DFT results

1. cobalt zinc oxide Co2ZnO3 (space group C2/m, monoclinic), without spin polarization: GGA-PBE electronic density of states near the Fermi level (within about 0.4 eV) 0.997 states/eV per atom, E − E(FM start) 441.3 meV per Co atom
2. tungsten antimonide WSb2 (space group Pnnm, orthorhombic): GGA-PBEsol electronic density of states near the Fermi level (within about 0.4 eV) 0.740 states/eV per atom